Simulation summary

Q: What does r²SCAN+rVV10//rev-vdW-DF2 give for Al(CH2CHCH2)(CH3)2 adsorbed on Al-terminated Ni2Al3(10-11) (remark: the same calculation in rev-vdW-DF2 missed its lab check)?
A: The adsorption energy (negative if bound) is -2.38 eV and the formation energy (against Al(s), CH4(g) and H2(g)) is 2.66 eV.

Q: What does r²SCAN-D4//ωB97X-D3(BJ) give for the ligand-exchange pathway from TiF4 + BBr3 to TiBrF3 + BBr2F in the gas phase (remark: not checked against measurements)?
A: The reaction enthalpy at 298 K is -43.1 kJ/mol.

Q: What does rev-vdW-DF2 give for the reaction Si3H8* → SiH3SiH2SiH2* + H* on Si-terminated tetragonal WSi2(112) precovered with 12.9 O per nm² (1.24 nm² cell) (remark: not checked against measurements; the surface itself rearranges; it may split as it lands; may include a further rebuilding of the surface)?
A: The reaction energy (each species adsorbed separately) is -0.31 eV.

Q: What does RPBE + dilute-defect thermodynamics give for Al3Hf in I4/mmm (0.2 at.% excess Al, D022 structure) (remark: the same calculation in r2SCAN missed its lab check on diffusion in compounds; a lower path may exist)?
A: The effective activation energy at 300 °C of diffusion by the divacancy, formation plus migration (along c) is 4.62 eV and the effective activation energy at 300 °C of diffusion by the Hf interstitial, formation plus migration (along c) is 5.86 eV.

Q: What does r2SCAN give for a Ga atom (bonded to 5 O at 1.88 to 2.32 Å) in amorphous mixed oxide of indium, gallium and zinc in the atomic proportions 3:2:1 (defect-free, quenched sample 5) (remark: such values missed their lab check; a learned potential made the glass)?
A: The quadrupole coupling C_Q of ⁷¹Ga is -16.8 MHz and the field-gradient asymmetry η is 0.26.

Q: What does HSE06+rVV10 on r²SCAN+rVV10 geometries give for Re adatom on a free-standing 1H-WSe2 monolayer with two neighbouring V_Se2 column vacancies, top and bottom Se missing in each (remark: not checked against measurements; leaving the opening costs more; at its deepest site the atom has taken the place of one W, which it pushed off)?
A: The barrier to pass through the sheet from its deepest site is 0.69 eV.

Q: What does r²SCAN with half a core hole give for an O atom (neighbours Ga at 1.83 Å (which has 5 O), Ga at 1.93 Å (6 O), Zn at 2.10 Å (4 O), Ga at 2.12 Å (5 O); 3.88 Å from the defect) at an O vacancy (charge +2; the missing O was bonded to 1 In, 1 Ga and 1 Zn; nearest metals Zn at 2.2 Å, In at 2.4 Å, Ga at 2.7 Å, Ga at 3.2 Å and Ga at 3.8 Å) in amorphous mixed oxide of indium, gallium and zinc in the atomic proportions 1:4:1 (1 eV broadening, energy scale calibrated to ZnO's measured peak) (remark: not checked against measurements; a learned potential made the glass)?
A: The peak cross-section of the O K-edge absorption (1st of 3 peaks) is 1.15 Mb, the peak cross-section of the O K-edge absorption (2nd of 3 peaks) is 0.81 Mb and the peak cross-section of the O K-edge absorption (3rd of 3 peaks) is 0.90 Mb.

Task: estimate the r2SCAN result for an O atom (neighbours In at 2.05 Å (which has 5 O), In at 2.16 Å (5 O), Zn at 2.16 Å (5 O), Zn at 2.30 Å (4 O); 2.85 Å from the defect) at an O vacancy holding one H (charge +1; as H on metal; the missing O was bonded to 2 In and 1 Zn; nearest metals Zn at 1.9 Å, In at 2.2 Å, In at 2.5 Å, Zn at 3.2 Å and In at 3.2 Å) in a-In-Zn-O (cation ratio In:Zn = 5:1) (remark: such values missed their lab check; a learned potential made the glass).
Answer: quadrupole coupling C_Q of ¹⁷O 3.29 MHz and field-gradient asymmetry η 0.73

Q: What does ωB97M-V/C-PCM//B3LYP-D4 give for aqueous HO2⁻ oxidizing the Si-Si bond of the silicon model cluster SiH3-SiH3 (no further explicit waters, etchant at 1 mol/L, multistep oxidation) (remark: this method missed its lab check; with so few waters the separated reactants lie too high, so the etchant seems too reactive)?
A: The Gibbs energy of the reactant complex relative to the separated reactants (25 °C) is 26.9 kJ/mol, the Gibbs energy of the first transition state relative to the separated reactants (Si-O forms, 25 °C) is 30.8 kJ/mol, the Gibbs energy of the first intermediate relative to the separated reactants (with the bond whole, 25 °C) is -34.1 kJ/mol, the Gibbs energy of the second transition state relative to the separated reactants (Si-O forms and Si-O breaks, 25 °C) is 4.2 kJ/mol, the Gibbs energy of the second intermediate relative to the separated reactants (adduct, 25 °C) is -34.6 kJ/mol and the Gibbs energy of the third transition state relative to the separated reactants (Si-O forms, Si-Si breaks and O-O breaks, 25 °C) is -10.5 kJ/mol.

Q: What does PBEsol give for the band of the bend of OH bonded to Al and Hf (mixed with the Al-C stretch of CH2 bonded to Al and C; the lower in wavenumber of 2 such; one mode per cell) at the reacting site after the step O-H* + AlEt3 → O-AlEt2* + C2H6 on hydroxylated m-HfO2(-111) (2.3 terminal OH and 2.3 μ-OH per nm²) (1.3 nm² cell) (remark: not checked against measurements; the product may have lower forms)?
A: The infrared intensity (per cell, field normal to the surface) is 0.3 km/mol.

Q: What does PBEsol give for polar orthorhombic (Pca21) Hf0.5Zr0.5O2 with Lu on 6.25% of the cation sites and compensating vacancies on 1.56% of the O sites (clamped to the polar phase's (001) plane at 0% biaxial strain, in its own lowest orientation, one quasi-random Hf15Zr15Lu2O63 cell) (remark: not checked against measurements)?
A: The shortest edge of the pseudocubic cell is 5.045 Å, the middle edge of the pseudocubic cell is 5.079 Å and the longest edge of the pseudocubic cell is 5.248 Å.

Task: estimate the r2SCAN result for Ta migration by the vacancy mechanism in RuTi in Pm-3m (starting from Ta on Ru's site and a vacancy of Ru, whose lowest pair has Ta moved to Ti's site) (remark: not checked against measurements; the host rearranges differently round the pair and the lone vacancy).
Answer: solute-vacancy binding energy (positive if they attract) -0.08 eV

Q: What does RPBE on r²SCAN geometries give for In diffusion via vacancies in Ti2AlC in P63/mmc, #194 (on Al's site, paired with a vacancy of Al) (remark: the same calculation in r2SCAN missed its lab check)?
A: The activation energy of diffusion at a fixed vacancy concentration is 0.70 eV.

Q: What does rev-vdW-DF2//r²SCAN+rVV10 give for the reaction HBr(g) → Br(surface) + 1/2 H2(g) on tungsten (110) surface, bare before adsorption, with 4.7 × 10¹⁴ Br atoms/cm² adsorbed (0.85 nm² cell) (remark: r2SCAN+rVV10 missed its lab check)?
A: The mean reaction energy (from zero up to this coverage) is -2.19 eV.

Task: estimate the HSE06 on r²SCAN geometries result for an O atom (bonded to 3 In and 1 Ga; 2.92 Å from the defect) at an O vacancy (charge 0; the missing O was bonded to 4 In; nearest metals In at 1.7 Å, In at 2.3 Å, In at 2.6 Å, In at 2.7 Å and Ga at 2.9 Å) in a-In-Ga-O (cation ratio In:Ga = 3:1) (remark: such values missed their lab check; a learned potential made the glass; it may ionize in a larger cell).
Answer: quadrupole coupling C_Q of ¹⁷O 2.74 MHz

Q: What does r2SCAN give for a Si-for-La substitution (Si_La) in hexagonal lanthanum sesquioxide in P-3m1, #164 (net spin 0 μB at charge +1 and 1 μB at charge 0) (remark: one charge is never the lowest (negative U); depends on the cell's size; from an extrapolated curve; such barriers missed their lab check, and real ones can be far lower)?
A: The classical capture barrier from the configuration-coordinate curves (electron capture at charge +1) is 0.10 eV and the Marcus capture barrier (electron capture at charge +1) is 0.11 eV.

Q: What does r2SCAN give for a free-standing wire, 0.97 nm across and running along [0001], of Pd2Al3 in P-3m1, #164 (24 atoms per repeat, as Al14Pd10, 300 K, current along the wire) (remark: not checked against measurements)?
A: The ballistic conductance (Fermi level shifted by -0.2 eV) is 6.07 G₀, the ballistic conductance (Fermi level shifted by -0.1 eV) is 7.03 G₀, the ballistic conductance (Fermi level shifted by +0.1 eV) is 6.48 G₀ and the ballistic conductance (Fermi level shifted by +0.2 eV) is 6.16 G₀.

Task: estimate the HSE06 ΔSCF on r²SCAN geometries result for Si on Al's site next to a vacancy of Al in rhombohedral LaAlO3 in R-3c (charge -2, atom: Si with 6 O at 1.71 to 1.84 Å, part of the defect) (remark: such values missed their lab check; the frozen core may make Si's shifts 10 to 20% too large).
Answer: core-level Si 2p binding-energy shift (relative to Si on Al's site at charge +1) -0.55 eV

Task: estimate the r2SCAN result for interstitial Ru in Ta4N5 in I4/m (remark: not checked against measurements).
Answer: solution energy (against bulk Ru) 3.59 eV

Q: What does PBEsol on HSE06 geometries give for an N vacancy (charge +1; 3.5 Å into the Al0.25Ga0.75N from the interface at the Ga face (0001) of GaN; nearest its centre are Ga at 2.0 Å, Ga at 2.0 Å and Ga at 2.0 Å) in a stack of Al0.25Ga0.75N/GaN(0001) with the Al0.25Ga0.75N coherently strained to the substrate (remark: atoms' shifts narrowly missed their lab check; one small model of the interface; the alloy is an ordered stand-in)?
A: The initial-state Ga 2p binding-energy shift caused by the defect (mean over 3 atoms 2.0 Å from the defect's centre) is 0.87 eV, the initial-state Al 2p binding-energy shift caused by the defect (one atom 2.1 Å from the defect's centre) is 1.09 eV, the initial-state N 1s binding-energy shift caused by the defect (mean over 3 atoms 3.1 Å from the defect's centre) is 0.50 eV, the initial-state N 1s binding-energy shift caused by the defect (mean over 9 atoms 3.2 Å from the defect's centre) is 0.45 eV and the initial-state Al 2p binding-energy shift caused by the defect (one atom 3.2 Å from the defect's centre) is 0.30 eV.

Q: What does r²SCAN+rVV10 give for the band of the bend of OH bonded to Si (mixed with the motion of the slab's own bonds; the lower in wavenumber of 2 such; one mode per cell) at the reacting site after the step O-HfCl3* + MeNH2 → O-HfCl2(NHMe)* + HCl (earlier: HfCl4 binds at O-H and loses Cl as HCl) on OH-terminated α-cristobalite SiO2(101) with 4.9 single Si-OH groups per nm² (1.6 nm² cell) (remark: such values missed their lab check in r2SCAN+rVV10; the product may have lower forms; less sure, as it couples to atoms that were held)?
A: The harmonic wavenumber is 866 cm-1.

Q: What does r2SCAN give for a Ga dangling bond (backed by three N) with added H near the interface of HfO2 on GaN(0001) (0.7 Å into the GaN from interface 1, the Ga face, (0001), of GaN against HfO2) (remark: one site in one model; a lower structure may be missing; a form with H as a separate proton is probably lower; not checked against measurements)?
A: The binding energy (positive if bound) relative to interstitial H 5.1 Å into the GaN (Fermi level at the VBM of GaN) is -1.65 eV.

Task: estimate the PBEsol on r²SCAN geometries result for Ir diffusion via vacancies in titanium monosilicide (TiSi) in Pnma, #62 (on Si's site, paired with a vacancy of Si, axes b < c < a) (remark: the same calculation in r2SCAN missed its lab check; an upper bound).
Answer: activation energy of diffusion at a fixed vacancy concentration 2.31 eV

Task: estimate the ωB97M-V//ωB97X-D3(BJ) result for gaseous W(CO)5(NH3) (name: amminepentacarbonyltungsten).
Answer: change in the anion's energy on relaxing from the neutral's geometry (the anion is in loosely held pieces) -0.20 eV